Simulation summary

SiO2 (C2/c), -2.25% biaxial strain in the (001) plane | PBE+D3 | electron effective mass: 0.52 m0 [experiment: SiO2 (amorphous): electron mass 0.5 m_e (film, tunnelling effective mass, thermally grown thin oxide, Fowler-Nordheim tunnelling)]